Calculated properties

When Ra3ThS7 (Imm2) is calculated with r2SCAN+rVV10 shifted to the HSE06 gap, the long-wavelength refractive index is 2.22, the optical dielectric constant is 4.95, the refractive index at 589 nm is 2.32, the long-wavelength birefringence is 0.069, the 589 nm birefringence is 0.075 and the Abbe number (νd) is 17.